At the r2SCAN level, Pb2BiTaO6 in Pmm2 shows an electron effective mass m* of 0.57 mₑ.

At the r²SCAN+rVV10 level, Zn$_2$HgTe$_3$ in P1, No. 1 shows an electron effective mass m* of 0.09 mₑ.

At the PBEsol level, CsPH in P1, No. 1 shows an electron effective mass m* of 0.53 mₑ.

According to LDA, ordered MoTe$_{1.75}$Se$_{0.25}$ in Cm, No. 8 ((100) biaxial strain, ε$_∥$ = -3.6%, ε$_⊥$ = 0) (remark: doubtful) has an electron effective mass m* of 0.42 mₑ.